r2SCAN on r2SCAN+rVV10 geometries run on bare CoSi₂(111) slab whose topmost trilayer is Si–Co–Si, O atom (in Cl2MoO; bonded to Mo, and to Si and Co of the surface) of reacted MoOCl4 (split into Cl2MoO (on Co and Si), Cl (on Si) and Cl (on Co and Si)), coverage 0.91 per nm² (remark: other products may be lower) finished: Bader charge of O (ground state) = -1.30 e, Bader charge of O (with the core hole, counting its charge) = -0.86 e, adsorbate's gain of Bader electrons with the core hole (which overstates the charge transfer) = 0.72
ωB97M-V/SMD//B3LYP-D4 run on aqueous oxidation of the Ge-H bond of GeH3-H by peracetic acid with HF, 3 further explicit waters, etchant at 1 mol/L, its parts already together, one-step oxidation (remark: this method missed its lab check; the change with temperature is unreliable; B3LYP-D4 and ωB97M-V disagree, so the saddle may be misplaced; probably too high, as this functional overestimates saddles with a long O-O bond; ωB97M-V's barriers for Ge and SiGe are far above those from measured etch rates) finished: Gibbs energy barrier at 80 °C (largest rise from the reactants or any minimum reached first) = 143.9 kJ/mol, log10 of the Eyring rate per bond in s⁻¹ (80 °C, 1 mol/L of preassociated etchant) = -8.4
PBEsol ΔSCF on r2SCAN+rVV10 geometries run on hydroxylated wurtzite-phase ZnO(10-10) carrying 3.0 terminal and 3.0 bridging OH with 3.0 co-adsorbed H₂O per nm², Ta atom (in C8H24N4Ta; bonded to 4 N, and to O of the surface) of the adsorbed product of the step O-H* + Ta(NMe2)5 → O-Ta(NMe2)4* + HNMe2, coverage 0.75 per nm² (remark: not checked against measurements; the product may have lower forms; less sure for a transition metal in a compound) finished: core-level Ta 4f7/2 binding-energy shift (relative to Ta bonded to 5 N in gaseous Ta(NMe2)5) = -0.42 eV
PBEsol on HSE06 geometries run on alpha-quartz SiO₂, Sn_Si–Sn_Si complex, charge -1, spin 1/2, about C1 symmetry, nucleus: Sn with 4 O at 1.94 to 2.03 Å, part of the defect, 2.03 Å from the atom with the most spin (remark: a lower, rearranged state exists) finished: net spin on the atom (in its Voronoi cell) = 0.217 electrons
DD-RSH-CAM run on corundum (Al₂O₃), Mg_Al defect (remark: this charge state isn't settled) finished: distance from the Mg atom to its nearest neighbour, O (charge +3) = 1.81 Å, displacement of the Mg atom from the lattice site (charge +3) = 0.62 Å
ωB97M-V/SMD//B3LYP-D4 with no outer waters run on aqueous conversion of [Co(C2H7NO)2(H2O)2]³⁺ (octahedral, singlet, ligand bound by 2 alcohol OH and 2 amine N, protonated at coordinated alcohol O ×2) to [Co(C2H7NO)2(H2O)4]³⁺ (octahedral, singlet, ligand bound by 2 amine N, protonated at alcohol O ×2), balanced by liquid water; ligand, in any protonation state: ethanolamine (remark: not checked against measurements) finished: standard Gibbs energy change at 25 °C = 41.4 kJ/mol
optB88-vdW on rev-vdW-DF2 geometries run on clean Pt(111), ordered monolayer of the phosphonic acid C6H2F5O3P (R-PO(OH)2 → RPO3H* + ½ H2, R = pentafluorophenyl), 3.75 molecules per nm², 2 per cell (remark: not checked against measurements; noisy by about 0.05 eV) finished: work function of the uncoated surface = 5.99 eV
PBEsol run on clean Ru(0001), band of the C-C stretch of CH3 bonded to C (2 modes per cell) at the reacting site after the step ZnEt* → Zn* + Et* (earlier: ZnEt2 dissociates at its bond to Et), 1.0 nm² cell (remark: such values missed their lab check in r2SCAN+rVV10; the product may have lower forms) finished: harmonic wavenumber (intensity-weighted mean) = 970 cm-1
r2SCAN+rVV10 run on Si(100)(2×1)-F, one F atop each dimer atom, etch step (*O)(*Si)(*SiF)SiF + F(g) → (*O)(*SiF)SiF2 + *Si• (F• breaking the Si-Si back bond; O inserted in one of its back bonds), 1.18 nm² cell (remark: not checked against measurements; its electronic state is in doubt) finished: reaction energy (from the separated reactants to the product) = -4.47 eV
HSE06 ΔSCF on r2SCAN geometries run on monoclinic HfO₂ [P2₁/c, #14], Fᵢ–Ti_Hf complex, charge -1, atom: Ti with 7 O at 1.86 to 2.49 Å, part of the defect (remark: such values missed their lab check, which had only other elements) finished: core-level Ti 2p binding-energy shift (relative to Ti on Hf's site at charge 0) = -0.35 eV
r2SCAN ΔSCF on r2SCAN+rVV10 geometries run on bare GaAs(110), C atom (bonded to 3 H and N; one of 4 alike) of intact adsorbed SiMe2(NMe2)2, coverage 0.74 per nm² (remark: its lab check passed, but had no case like this) finished: core-level C 1s binding energy (from the vacuum level of the adsorbate-free surface, calibrated to one measured line) = 290.95 eV
HSE06 on r2SCAN geometries run on amorphous Ga-Zn mixed oxide with a molar Ga-to-Zn ratio of 1:1, Zn atom (bonded to 4 O; 3.33 Å from the defect) at an O vacancy (charge +2; the missing O was bonded to 1 Ga and 2 Zn; nearest metals Zn at 1.9 Å, Ga at 2.4 Å, Zn at 2.4 Å, Ga at 2.7 Å and Zn at 2.8 Å) (remark: such values missed their lab check; a learned potential made the glass) finished: quadrupole coupling C_Q of ⁶⁷Zn = 17.9 MHz